First-principles data

formula & symmetry & system & functional & result \\
\hline
SnK2GeI6 & Pm, #6 & - & DFT-r2SCAN & mean electron mass 0.36 m_e \\
NbSe2 & - & sheet, -2.4% biaxial strain in its plane & DFT-PBEsol & work function 5.54 eV \\